## oxygen on a monolayer of Ru on Os on Ru(0001) at +3% strain
the mean of r2SCAN and BEEF-vdW results
O chemisorption energy at 1/4 ML: -2.97 eV
energy change on swapping the surface and subsurface layers under oxygen: 0.19 eV atom⁻¹

## Σ11(332) GB in molybdenum with its compressed site left vacant
r2SCAN results
GB expansion eGB: 0.290 angstrom
specific resistance: 0.812 fΩ m²

## a Σ27(115) grain boundary in Cu with its tight atom taken out, in a 2-fold cell
r2SCAN (CP2K, on a learned potential's structure, mesh ang: 28, transmission mesh ang: 130) results
specific resistance: 0.124 fΩ m²

## Σ3(112) grain boundary in Rh with Cl at interstitial sites 1 and 3
r2SCAN (VASP, on a learned potential's structure, cutoff ev: 450, mesh ang: 32, semicore: True) results
segregation energy per defect: -1.94 eV
γGB: -2.54 J/m2

## tin impurity occupying silicon site 1 in plane 2, surrounded by 4 Si, at an amorphous Ni0.50Si0.50 contact on silicon (sample 4)
r2SCAN results
volume change on adding the dopant: 6.25 Å3
residual energy (dopant removed): 0.00073 eV
absolute residual ΔV after dopant removal: 0.17 Å3

## Sn-doped a-Ti0.50Si0.50/Si contact (sample 7, dopant on Si site 1 in the film, coordination 3 Ti + 2 Si)
HSE06 + spin-orbit coupling results
segregation energy E_seg from the bulk: -0.72 eV
electron barrier height shift: -0.046 eV

## lithium hopping along the O-Si⁴⁺-O unit at site 21, with Si-O-Si bond angles of 150° and 141°, at the -1.5%-strained SiO2/Si(001) interface (model B, net charge +1)
HSE06 (VASP, on relaxed structures, arrangements: 3, cutoff ev: 600, force limit: 0.03) results
net energy change on hopping: -0.620 eV

## Ge diffusion via the Si¹⁺-Si²⁺-O path at the Si(110)/SiO2 interface (model C, entry site 38, d(Si-Si) = 2.36 Å, ∠Si-O-Si = 139°)
r2SCAN (VASP, relaxed, arrangements: 3, test path: True) results
Em: 0.39 eV

## B_Si at the a-Ti0.33(Si,Ge)0.67/Si0.5Ge0.5 contact (sample 2, plane 1, site 1, neighbours: 2 Ge, 2 Si)
HSE06 + spin-orbit coupling results
segregation energy E_seg from the bulk: -0.06 eV
electron barrier height shift: 0.224 eV

## C hopping in a-SiO2 (path Ge–O–Si⁴⁺, Ge replacing Si⁴⁺, model A, across 31, θ(Si–O–Si) = 142°)
HSE06 (CP2K, on relaxed structures, arrangements: 3) results
E_form vs. the atom in crystalline Si: 3.78 eV

## Ru (10-11) GB with O segregated to interstice 1, C to the expanded substitutional site and S to the compressed substitutional site
LDA (SIESTA, on a learned potential's structure, single-ζ) results
specific resistance: 1.641 fΩ m²

## chemisorbed oxygen on Al(111) dosed at 450 K with 10 L of O2
the mean of r2SCAN and BEEF-vdW results
remark: a bulk oxide is more stable
differential adsorption energy ΔE_diff of the last O adatoms: -4.86 eV
integral adsorption energy per O atom: -4.83 eV

## variant 2 of the Ru (11-24) GB
r2SCAN results
γGB: 2.081 J/m2
GB expansion eGB: 0.269 angstrom
specific resistance: 0.73 fΩ m²

## B for Si in plane 3 (site 1, with 4 Si as neighbours) at a contact of amorphous Ni0.50Si0.50 on Si, sample 1
r2SCAN results
volume change on adding the dopant: -9.17 Å3
residual energy (dopant removed): -0.00019 eV
absolute residual ΔV after dopant removal: 0.19 Å3

## selenium impurity occupying silicon site 1 in plane 2, surrounded by 4 Si, at an amorphous Ti0.50Si0.50 contact on silicon (sample 14)
r2SCAN (VASP, unrelaxed, k points: 4) results
segregation energy E_seg from the bulk: -1.50 eV
electron barrier height shift: -0.260 eV

## O hopping along O-V(for Si⁴⁺)-CH2(for O) in amorphous SiO2 with an oxygen vacancy (around 58: Si-O-Si 127° and 158°)
PET-MAD (a learned potential) results
Em: 0.13 eV